DFT results

At the PBEsol ΔSCF on r2SCAN+rVV10 geometries level, a Si atom (bonded to 4 C) of intact adsorbed SiMe4 on bare β-Si3N4(0001) (coverage 0.67 per nm²) (remark: its lab check passed, but had no case like this; the surface is metastable, as it has a lower form; at best metastable, as a reacted form is lower) shows a core-level Si 2p3/2 binding energy (from the vacuum level of the adsorbate-free surface, calibrated to one measured line) of 106.63 eV and a core-level Si 2p3/2 binding-energy shift (relative to the substrate's own line) of -0.10 eV.

At the LAK on r2SCAN geometries level, an O atom (bonded to 1 In, 1 Ga and 1 Zn; 3.11 Å from the defect) at an O vacancy (charge 0; the missing O was bonded to 2 In and 1 Ga; nearest metals Zn at 1.5 Å, Ga at 1.8 Å, In at 2.2 Å, In at 2.4 Å and In at 3.7 Å) in amorphous In-Ga-Zn oxide (In:Ga:Zn = 1:2:1) (remark: such values missed their lab check; a learned potential made the glass) shows a quadrupole coupling C_Q of ¹⁷O of 5.17 MHz.

At the r2SCAN+rVV10 level, the band of the symmetric Rh-O stretch of O bonded to C and three Rh (mixed with the skeletal bend at Rh bonded to O and 9 Rh; one mode per cell) at the reacting site before the step OMe* + H* → MeOH (earlier: MeOH dissociates at a bond to H) on bare Rh(111) surface (computational cell 1.0 nm² in area) (remark: such values missed their lab check in r2SCAN+rVV10) shows a harmonic wavenumber of 331 cm-1 and a harmonic wavenumber with D in place of H of 316 cm-1.

According to HSE06 hybrid DFT, an Y substitutional on Ti in anatase (titania) (charge 0, spin 1/2, about C2v symmetry, nucleus: Y with 6 O at 2.12 to 2.33 Å, part of the defect, 2.33 Å from the atom with the most spin) (remark: a lower, rearranged state exists; the isotropic part lacks core polarization) has a principal ⁸⁹Y hyperfine value (smallest in size) of 3.62 MHz, a principal ⁸⁹Y hyperfine value (middle in size) of 4.88 MHz and a principal ⁸⁹Y hyperfine value (largest in size) of 5.51 MHz.

At the optB88-vdW//rev-vdW-DF2 level, SiH2I2 adsorbed on the mixed cobalt/silicon-terminated (100) face of CoSi already covered with 8.5 chlorine atoms per square nanometer (slab area 1.17 × 10⁻¹⁴ cm² per cell) (remark: the same calculation in rev-vdW-DF2 missed its lab check on clean surfaces; the surface itself rearranges; it may split as it lands) shows an adsorption energy (negative if bound) of -0.56 eV.

At the ωB97M-V/SMD//B3LYP-D4 level, the aqueous cleavage of the In-N bond of In(OH)2(H2O)-NHIn(OH)2(H2O) (a cluster model of InN) by OH⁻ (3 further explicit waters, etchant at 1 mol/L, hydrolysis) (remark: this method missed its lab check; the metal has fewer neighbors than in many solids, so may react far more easily than its film; the metal may hold too few waters; ωB97M-V's barriers on metals are below measured ones; forms with a further bridge, which can be much lower, were left out) shows a log10 of the Eyring rate per bond in s⁻¹ (25 °C, 1 mol/L of etchant) of 2.1.

According to ωB97M-V//ωB97X-D3(BJ), the gas-phase ligand exchange TaH3Cp2 + AlCl3 → TaH3CpCl + AlCpCl2 has a Eckart tunneling factor at the highest transition state (100 °C) of 1, a Eckart tunneling factor at the highest transition state (200 °C) of 1, a Eckart tunneling factor at the highest transition state (300 °C) of 1 and a Eckart tunneling factor at the highest transition state (400 °C) of 1.

At the r2SCAN + harmonic transition-state theory level, a C₃≡Si• centre near the nitrided SiO2/4H-SiC interfaces on the polar faces (0.7 Å into the 4H-SiC from interface 1, the Si face, (0001), of 4H-SiC against nitrided SiO2, total charge -1, reaction: Si-H + H in a bond of the channel → bare Si + H2) (remark: one path at one site in one model; only one step of a longer route, starting from an intermediate; only H's modes are counted; no tunnelling; the same calculation in HSE06 missed its lab check) shows a kinetic isotope effect on the forward rate, hydrogen over deuterium (at 125 °C) of 1.7, a kinetic isotope effect on the forward rate, hydrogen over deuterium (at 400 °C) of 1.5, a kinetic isotope effect on the reverse rate, hydrogen over deuterium (at 125 °C) of 1.9 and a kinetic isotope effect on the reverse rate, hydrogen over deuterium (at 400 °C) of 1.9.

According to r2SCAN ΔSCF, a Pt substitutional on Ti in tetragonal strontium titanium oxide (charge 0, atom: O with 1 Ti at 1.94 Å, 1 Pt at 1.99 Å and 4 Sr at 2.66 to 2.89 Å, 2.0 Å from the defect) (remark: such values missed their lab check) has a core-level O 1s binding-energy shift (relative to the same site in the perfect crystal) of 0.51 eV, a core-level O 1s binding-energy shift (relative to the mean over O's sites in the perfect crystal) of 0.50 eV, an initial-state part of the O 1s shift (relative to the same site in the perfect crystal) of 0.57 eV and a final-state (screening) part of the O 1s shift (relative to the same site in the perfect crystal) of -0.06 eV.

At the DFT-LDA level, wurtzite AlN:O with 6.25% anion-site substitution and 2.08% of cation sites vacant for charge compensation ((0001) film at -1% biaxial strain, Al47N45O3 cell, uniform polarization reversal through the layered hexagonal structure) shows a spontaneous polarization (half the charge switched along c) of 136.8 μC/cm².

According to r2SCAN ΔSCF on HSE06 geometries, an O atom (bonded to 1 H at 0.97 Å and 2 Hf at 2.24 to 2.31 Å; bonded to the added H; 0.3 Å into the amorphous HfO2 from the interface) at an O vacancy with added 2 H (charge +4; 0.5 Å into the amorphous InGaZn4O7 from the interface) in a stack of a-HfO2 on a-InGaZn4O7 (remark: atoms' shifts narrowly missed their lab check; one small model of the interface; includes a wider rearrangement of the stack; an unsure alignment; atoms move off their sites; the passivant doesn't stay bonded at the defect; the defect has rebonded away from its first site) has a core-level O 1s binding-energy shift (relative to the same atom without the defect) of 2.20 eV.

At the HISS level, a near-interfacial V_Si center in a Si3N4-on-Si(111) stack (site coordinated to 4 Si in the Si layer, 1.7 Å from interface 1, Fermi level at the top of the Si valence band, with respect to elemental Si) (remark: one site in one model; not checked against measurements) shows a formation energy (charge -1) of 5.04 eV and a formation energy (charge -2) of 6.56 eV.

At the r2SCAN meta-GGA level, Na on In's site in bixbyite In2O3 (space group Ia-3) (on the In site with 6 O neighbours at a mean 2.19 Å, net spin 1 μB at charge +1 and 0 μB at charge 0) (remark: the same atoms are lower as another defect; the host also self-traps holes; such energies were too low in their lab check) shows a vertical photoionization energy (hole release from charge +1) of 1.59 eV.

According to harmonic transition-state theory on rev-vdW-DF2, the reaction TaF* → Ta* + F* on Si-terminated TaSi2(10-12) precovered with 2.6 SiCl per nm² (slab area 1.53 × 10⁻¹⁴ cm² per cell) (remark: this method missed its lab check on clean surfaces' barriers) has a log10 of the forward rate constant in s⁻¹ (200 °C) of -4.7, a log10 of the forward rate constant in s⁻¹ (300 °C) of -1.8, a log10 of the forward rate constant in s⁻¹ (400 °C) of 0.3 and a log10 of the backward rate constant in s⁻¹ (300 °C, per site at unit coverages) of 10.8.

According to LC-ωPBE-D3(BJ)/SMD//B3LYP-D4, the aqueous cleavage of the Ge-O bond of GeH(SiH3)2-OH (a cluster model of SiGe) by water (3 further explicit waters, in pure water, associative path) (remark: this method missed its lab check) has a Gibbs energy of the reactant complex relative to the separated reactants (25 °C) of 14.0 kJ/mol, a Gibbs energy of the intermediate relative to the separated reactants (adduct, 25 °C) of 103.2 kJ/mol and a Gibbs energy of the product complex relative to the separated reactants (25 °C) of 16.7 kJ/mol.

At the DFT (PBEsol) level, (Na, Nb) co-substituted perovskite CaTiO3 (4 Na on Ca sites and 4 Nb on Ti sites per 8 formula units) (space group P1, single quasi-random configuration, relaxed stress-free cell) (remark: not checked against measurements) shows a computed band gap of 2.28 eV.

According to r2SCAN meta-GGA, a Ga atom (bonded to 4 O; 3.38 Å from the defect) at an O vacancy holding two H (charge 0; as two H on metals; the missing O was bonded to 3 Ga; nearest metals Ga at 1.6 Å, Ga at 2.1 Å, Ga at 2.4 Å, In at 3.3 Å and Ga at 3.4 Å) in amorphous indium gallium oxide with an atomic In:Ga ratio of 1:1 (remark: not checked against measurements; a learned potential made the glass; includes a lasting rearrangement of the glass; with the core hole its sign may differ) has an initial-state Ga 1s binding-energy shift (relative to its element's mean in the defect-free film) of 0.26 eV and an initial-state Ga 1s binding-energy shift (relative to the same atom without the defect) of -0.05 eV.

According to HSE06 ΔSCF on r2SCAN+rVV10 geometries, an N atom (in C12H33HfN4; bonded to 2 C and Hf, and to Ga of the surface) of reacted Hf(NEtMe)4 (turned into C12H33HfN4 (with H from the slab, on Ga and O)) on amorphous InGaZnO4 surface at a coverage of 6.9 OH per nm² (areal coverage of 0.43 per square nanometer) (remark: its lab check passed, but had no case like this; one small patch, and a learned potential made the glass; the surface is metastable, as it has a lower form; other products may be lower) has a core-level N 1s binding energy (from the vacuum level of the adsorbate-free surface, calibrated to one measured line) of 403.27 eV.

At the HSE06 hybrid DFT level, an Os substitutional on Zr in m-zirconium oxide (charge +1, spin 3/2, about C1 symmetry, nucleus: O with 1 Os at 1.94 Å and 2 Zr at 2.23 to 2.25 Å, 1.94 Å from the atom with the most spin) shows a principal ¹⁷O hyperfine value (smallest in size) of -4.73 MHz, a principal ¹⁷O hyperfine value (middle in size) of 6.81 MHz, a principal ¹⁷O hyperfine value (largest in size) of -13.7 MHz and a core-polarization part of the isotropic ¹⁷O hyperfine coupling of 7.26 MHz.

According to r2SCAN meta-GGA, platinum dialuminide (space group No. 225) (CaF2-type, uniaxial tensile stress along [100] superimposed on a fixed hydrostatic pressure of 8 GPa, other stresses relaxed, stress and strain measured from the pressurized state) (remark: not checked against measurements; in r2SCAN an instability sets in before the peak) has an ideal tensile strength (first peak of the true stress) of 47.0 GPa and an engineering tensile strain at the peak stress of 57.5 %.

At the r2SCAN on HSE06 geometries level, a defect pair of an Y substitutional on Al and a Ti substitutional on Al in aluminium nitride (charge 0, spin 1/2, about Cs symmetry, nucleus: Ti with 4 N at 1.96 to 2.05 Å, part of the defect and with the most spin) (remark: transition-metal guests' couplings missed their lab check; the orbital term is left out, and may be large; in a test radical the isotropic part was over 25% off the all-electron value) shows an axial ⁴⁷Ti hyperfine coupling b (A∥ = a + 2b) of 11.7 MHz.

According to harmonic transition-state theory on RPBE//rev-vdW-DF2, the reaction Zr(N(CH3)2)2* → Zr(N(CH3)2)* + N(CH3)2* on Al-terminated D023-ZrAl3(110) (remark: a much lower path may exist; no saddle was found on the path) has a log10 of the forward rate constant in s⁻¹ (200 °C) of 2.0, a log10 of the forward rate constant in s⁻¹ (300 °C) of 4.0, a log10 of the forward rate constant in s⁻¹ (400 °C) of 5.4 and a log10 of the backward rate constant in s⁻¹ (300 °C, per site at unit coverages) of 0.7.

At the HSE06 hybrid DFT level, a Ga substitutional on Si in 3C-carborundum (3C polytype, charge 0, spin 1/2, about C3v symmetry, nucleus: Ga with 4 C at 1.98 to 2.11 Å, part of the defect, 2.11 Å from the atom with the most spin) shows a quadrupole coupling eQVzz/h of ⁶⁹Ga of 46.9 MHz, a field-gradient asymmetry η of 0.00, a net spin on the atom (in its Voronoi cell) of 0.039 electrons, a net s spin on the atom (in its PAW sphere) of -0.007 electrons, a net p spin on the atom (in its PAW sphere) of 0.039 electrons and a net d spin on the atom (in its PAW sphere) of 0.016 electrons.

According to r2SCAN meta-GGA, Bi dissolved in titanium disilicide (space group No. 70) (rich limits from the elemental reference phases or the onset of spontaneous vacancy formation, neglecting secondary compound phases) (remark: this method missed its lab check) has an equilibrium activation energy of diffusion by Si vacancies, from its most stable site (Ti-rich) of 2.11 eV and an equilibrium activation energy of diffusion by Si vacancies, from its most stable site (Si-rich) of 2.91 eV.

According to r2SCAN+rVV10, Sn(NMe2)4 adsorbed on bare Ni(111) (coverage 1.20 per nm², intact) has a shortest bond from adsorbate Sn to surface Ni of 2.62 Å, a shortest bond from adsorbate N to surface Ni of 1.97 Å, a largest change in Sn-N bond length on adsorption of 0.348 Å, a largest change in C-H bond length on adsorption of 0.020 Å and a largest change in C-N bond length on adsorption of -0.012 Å.

According to HISS, the molecular O2 interstitial defect in amorphous GaZnO (Ga/Zn = 1/1) (sites beside voids, averaged) (remark: a learned potential made the glass; not checked against measurements; it may sooner change its charge at most sites; a lower hop is often missed; one hop doesn't show how mobile it is) has a lowest single-hop barrier (charge 0, O2 moves to another place) of 1.29 eV.

According to optB86b-vdW on r2SCAN geometries, dissolved Re in VN (space group P-6m2) (rich limits set by the pure elements or spontaneous vacancies, ignoring other compounds) (remark: not checked against measurements; this route is in doubt) has an equilibrium activation energy of diffusion as an interstitial, from its most stable site (V-rich) of 11.74 eV and an equilibrium activation energy of diffusion as an interstitial, from its most stable site (N-rich) of 14.47 eV.

At the HSE06 on r2SCAN geometries level, cubic SrTiO3 (Pm-3m) containing 1.0×10²¹ cm⁻³ substitutional Si on Ti sites (6.25% site fraction) (periodic neutral impurities, r2SCAN lattice of the undoped host, spin-orbit coupling neglected) (remark: not checked against measurements) shows a shift on doping of the lowest level into which the conduction band edge splits of 0.032 eV, a spectral weight of the lowest level into which the conduction band edge splits of 89 %, a shift on doping of the second-lowest level into which the conduction band edge splits of 0.253 eV and a spectral weight of the second-lowest level into which the conduction band edge splits of 8 %.

According to r2SCAN+rVV10, the reaction PH2C(CH3)3(g) → PHC(CH3)3* + H* (dissociative adsorption; PHC(CH3)3 goes to the As atom and H to the Ga atom) at two top atoms that face each other across a trough (bare Ga and bare As) on GaAs(110) surface without adsorbates (slab model with a 1.35 nm² lateral cell) has a zero-point correction to the activation barrier (from the adsorbed state) of -0.08 eV, a zero-point correction to the transition-state energy (relative to the separated reactants) of -0.05 eV, a zero-point correction to the adsorption energy before reaction of 0.03 eV and a zero-point correction to the reaction energy (from the separated reactants to the product) of -0.03 eV.

According to optB88-vdW//rev-vdW-DF2, the reaction Ru(tmm)* → Ru* + tmm* on Al/Ru-terminated RuAl(110) (tmm: trimethylenemethane) (remark: the same calculation in rev-vdW-DF2 missed its lab check) has an activation barrier from the adsorbed reactant of 0.81 eV.

At the r2SCAN+rVV10 level, a bilayer of HfSSe (S-Hf-Se from the bottom) on HfSe2 in AbC CaB stacking (sites lettered from the bottom, anions in capitals, strained to a common lattice) (remark: not checked against measurements) shows an energy relative to AbC AbC stacking of 77.33 meV per unit cell, an interlayer spacing between the facing atomic planes of 3.664 Å and an electrostatic potential step (vacuum above minus below) of -60.9 mV.

According to r2SCAN+rVV10, HfO2 with the monoclinic P21/c structure and 12.5% cationic substitution by Ce (coherent with the (001) plane of the polar phase at -2% biaxial strain, in its own most stable orientation, one SQS supercell (Hf28Ce4O64)) (remark: the monoclinic phase is strongly distorted) has an effective coordination number of Ce of 6.5, a mean bond length of Ce of 2.240 Å, an effective coordination number of Hf of 6.6, a mean bond length of Hf of 2.114 Å, an effective coordination number of O of 3.3 and a mean bond length of O of 2.127 Å.